First-principles data

AgZn3 (P-6m2, No. 187), +3.6% biaxial strain parallel to (0001) by PBE (remark: doubtful) -> out-of-plane strain ε_⊥ for the (0001) orientation -2.860 %
theta-Al2O3 (C2/m) by MACE-MPA-0 (machine-learned potential) -> ω_max(Γ) of the simulation cell 795.6 cm⁻¹
CdHgBeTe3 (P3m1, No. 156), +0.75% uniaxial strain parallel to [1-100] by MACE-MPA-0 (machine-learned potential) -> strain energy 0.212 meV/atom, uniaxial normal stress (compression negative) 0.282 GPa
Ge3Si2C7 (Cm, No. 8), +2.4% biaxial strain parallel to (100) by PBE -> density of electronic states g(E) within roughly 0.4 eV on either side of the Fermi level 0.185 states/eV per atom, strain energy 11.83 meV/atom, mean in-plane stress σ_∥ (positive = tensile) 7.202 GPa